DFT results

Hg2CrO4 (I4/mmm, #139) / PBE / magnetization M: 0.15 μB/atom
Li2CuW2O8 (P-1, #2), +3% strain along the [100] axis, no transverse cell relaxation / revPBE / magnetization M: 0.08 μB/atom
Sb2Cr4O11 (C2/m, #12) / PBE+U / magnetization M: 0.47 μB/atom
Ca2MnGaO5 (Cc, #9) / r2SCAN / magnetization M: 0.44 μB/atom
RhCo (Pm-3m, #221) / PBEsol / magnetization M: 1.54 μB/atom
Fe6CoNi5 (P4/mmm, #123) / PBEsol / magnetization M: 1.66 μB/atom
CaMnBi2 (P4/nmm, #129) / LDA (VWN) / magnetization M: 0.00 μB/atom
KMnF3 (P4/mmm, #123) / LDA (VWN) / magnetization M: 0.00 μB/atom
RbK2MnF5 (P4/mbm, #127) / PBE+U / magnetization M: 0.56 μB/atom
BaPbRu2O6 (P4_2/mcm, #132) / PBE / magnetization M: 0.31 μB/atom
Gd2Ni3Ge5 (Ibam) / PBE+U / magnetization M: 0.00 μB/atom
CrGe9O20 (C2/m, #12) / r2SCAN / magnetization M: 0.07 μB/atom
PbRuO3Te (Amm2, #38) / PBE / magnetization M: 0.15 μB/atom
K2RuCl3Br3 (R3m) / revPBE / magnetization M: 0.22 μB/atom
Co5Pd (Amm2, #38), (001) plane strained biaxially by +3% / AM05 / magnetization M: 1.47 μB/atom
CoCu (R-3m, #166), +1.5% uniaxial strain parallel to [11-20] / PBE / magnetization M: 0.79 μB/atom
orthorhombic PVO4 (Cmcm, #63), ferromagnetic (001) planes stacked antiferromagnetically / PBEsol / magnetization M: 0.00 μB/atom
MnCoPtPd (Pmmm, #47) / PBEsol (remark: doubtful) / magnetization M: 1.39 μB/atom
CoPtPd2Ni4 (P4mm, #99) / LDA / magnetization M: 0.67 μB/atom
Fe7Co6Ni (P2/m, #10), (001) plane strained biaxially by -0.5% / revPBE / magnetization M: 2.22 μB/atom
CsNiCl3 (P6_3/mmc, #194), +2.4% uniaxial strain parallel to [0001] / TPSS / magnetization M: 0.40 μB/atom
GaCrO3 (R3c, #161) / PBE+U / magnetization M: 0.60 μB/atom
ZrVN2 (P4/mmm) / r2SCAN (remark: doubtful) / magnetization M: 0.50 μB/atom
NaLi2V6O12 (P-3, #147) / r2SCAN / magnetization M: 0.43 μB/atom